Computed values

compound; symmetry; method; result
monoclinic Cu₂HgTe₂; P2₁/c, #14; r²SCAN; formation energy per atom -0.1 eV per atom
tetragonal Ti₂NiAl₄Si₂; I4/mmm, #139; r²SCAN; net magnetic moment μ 0.0 μB/atom
PdO; P42/m; PBE; net magnetic moment μ 0.0 μB/atom
TaXeF7; P1; r²SCAN+D4; calculated Eg^dir 3.94 eV
tetragonal KOsO₂F₂; P4/mbm, #127; r²SCAN+rVV10; formation energy per atom -2.0 eV per atom
tetragonal MnRhZn; I4mm, #107; r²SCAN; atomic volume 14 Å³ per atom
orthorhombic SrGeO₂(OH)₂; Fdd2, #43; r²SCAN+rVV10; "density 4.12 g cm⁻³; cohesive energy 4.76 eV per atom"
orthorhombic Li₂TiTeO₆; Pnn2, #34; PBE; atomic volume 11 Å³ per atom
La2ZrTe6; P-62m; PBE; formation energy per atom -1.1 eV per atom
La3SbSe2; I4/mmm; r²SCAN+rVV10; "density 6.34 g cm⁻³; signed distance to the hull of all other phases (positive above) 25 meV atom⁻¹; cohesive energy 5.48 eV per atom; D(EF) 0.47 per eV per atom"
monoclinic CuMnO(SO₄); C2/m, #12; r²SCAN; formation energy per atom -1.4 eV per atom
monoclinic Na₆Si₃B₂O₁₂; C2, #5; a learned potential, on a structure that the potential relaxed and DFT didn't; "MLIP-relaxed volume (no DFT relaxation) 10.82 Å³ per atom; ΔEf with both energy and relaxation from an ML potential instead of DFT -2.590 eV per atom; MLIP energy above competing phases (MLIP-relaxed structure, no DFT relaxation) 123 meV atom⁻¹"